Simulation summary

* V_O + N near the interface of a-La2O3 on a-SiO2, 0.5 Å into the a-La2O3 from interface 1: HISS (remark: one site in one model; includes a wider rearrangement of the stack; the same calculation in HSE06 missed its lab check) ε(+2/+1) − E_VBM, a-La2O3 2.18 eV